{"formula": "beta-Si3N4", "sg": "P63/m", "case": "Ge on N's site, on the N site with 3 Si neighbours at a mean 1.73 Å, net spin 1 μB at charge 0 and 0 μB at charge -1, in a metastable form at charge -1", "xc": "DD-r2SCAN", "remark": "one charge is never the lowest (negative U)", "total mass-weighted distortion ΔQ (0/-1) [amu^½ Å]": 0.92, "ΔR_max between charge states 0 and -1 [Å]": 0.13}
{"formula": "α-quartz SiO2", "sg": "P3221", "case": "As on Si's site, net spin 1 μB at charge 0 and 0 μB at charge -1", "xc": "HSE06", "remark": "one charge is never the lowest (negative U)", "total mass-weighted distortion ΔQ (0/-1) [amu^½ Å]": 3.13, "ΔR_max between charge states 0 and -1 [Å]": 0.24}
{"formula": "beta-gallium sesquioxide", "sg": "No. 12", "case": "vacancy-vacancy pair (Vac_{O}–Vac_{O}), on O bonded to 3 Ga at 1.91 Å on average and O bonded to 3 Ga at 1.87 Å on average, magnetization 0 μB per cell at charge +2 and 1 μB per cell at charge +1", "xc": "HISS", "remark": "one charge is never the lowest (negative U)", "total mass-weighted distortion ΔQ (+2/+1) [amu^½ Å]": 4.95, "ΔR_max between charge states +2 and +1 [Å]": 0.52}
{"formula": "diamond cubic Si", "sg": "Fd-3m", "case": "As on Si's site next to interstitial C, net spin 1 μB at charge 0 and 0 μB at charge -1", "xc": "r2SCAN", "remark": "it has rearranged away from the named sites", "total mass-weighted distortion ΔQ (0/-1) [amu^½ Å]": 0.82, "ΔR_max between charge states 0 and -1 [Å]": 0.05}
{"formula": "alpha-aluminum(III) oxide", "case": "P substituting for O (P_{O}), spin magnetic moments of 1 and 0 μB in charge states +2 and +1, respectively, metastable in charge state +1", "xc": "HSE06", "remark": "one charge is never the lowest (negative U)", "total mass-weighted distortion ΔQ (+2/+1) [amu^½ Å]": 2.30, "ΔR_max between charge states +2 and +1 [Å]": 0.24}
{"formula": "bixbyite diindium trioxide", "sg": "No. 206", "case": "Sc substituting for In (Sc_{In}), In site type: 6 × O at mean 2.19 Å, spin polarization 1 μB at q = +1 and 0 μB at q = 0", "xc": "HSE06", "total mass-weighted distortion ΔQ (+1/0) [amu^½ Å]": 2.72, "ΔR_max between charge states +1 and 0 [Å]": 0.20}
{"formula": "InGaZnO4", "sg": "P2/m", "case": "Tc on Ga's site, with its cations ordered, net spin 1 μB at charge +3 and 2 μB at charge +2", "xc": "HSE06", "total mass-weighted distortion ΔQ (+3/+2) [amu^½ Å]": 2.16, "ΔR_max between charge states +3 and +2 [Å]": 0.08}
{"formula": "V_O near an interface of HfO2/SiO2/Si(110)", "case": "0.6 Å into the amorphous SiO2 from interface 2, the first interface of SiO2 with HfO2, at a site bonded to 2 Hf + 1 Si", "xc": "HSE06", "remark": "one site in one model; not converged with the cell's size; this method missed its lab check; includes rebonding", "mass-weighted distortion ΔQ (+2/0) [amu^½ Å]": 17.0}
{"formula": "HfZrO4", "sg": "Pc", "case": "Co on Hf's site, net spin 4 μB at charge -1 and 3 μB at charge -2", "xc": "r2SCAN", "total mass-weighted distortion ΔQ (-1/-2) [amu^½ Å]": 2.20, "ΔR_max between charge states -1 and -2 [Å]": 0.16}
{"formula": "interstitial H near the interface of SiO2 on Si(001) under 1.5% biaxial tension", "case": "8.2 Å into the Si from interface 1, bonded to 2 Si at charge +1, bonded to 1 Si at charge -1", "xc": "HSE06", "remark": "one site in one model; this method missed its lab check; includes rebonding", "mass-weighted distortion ΔQ (+1/-1) [amu^½ Å]": 4.9}
{"formula": "H interstitial near the amorphous HfO2/amorphous In3GaZn2O8 interface", "case": "z = 0.2 Å into a-HfO2 (z = 0 at interface 1), nearest bonded atoms 1 O at q = +1, 1 In and 1 Zn at q = -1", "xc": "HSE06", "remark": "one site in one model; one charge is only metastable; this method missed its lab check; includes rebonding", "mass-weighted distortion ΔQ (+1/-1) [amu^½ Å]": 8.7}
{"formula": "diamond-cubic germanium", "case": "substitutional Co atom (Co_{Ge}), spin-polarized, total moment 0 μB at charge state +1 and 1 μB at charge state 0", "xc": "HSE06", "remark": "may be a broken-symmetry spin state; one charge would lose its carrier to a band; this level is far from its measurements", "total mass-weighted distortion ΔQ (+1/0) [amu^½ Å]": 0.88, "ΔR_max between charge states +1 and 0 [Å]": 0.02}